DFT results

monoclinic hafnia [P21/c], La(Hf), charge +2, spin 3/2, about C1 symmetry, nucleus: O with 3 Hf at 2.09 to 2.24 Å and 1 O at 2.31 Å, 8.01 Å from the atom with the most spin; PBEsol on HSE06 geometries (remark: a lower, rearranged state exists); ¹⁷O isotropic hyperfine coupling constant: -10.1 MHz; ¹⁷O anisotropic HFCC A_aniso (A∥ = A_iso + 2A_aniso): -18.3 MHz; C_Q(¹⁷O): -5.44 MHz; integrated spin magnetization in the atom's Voronoi volume: 0.363 electrons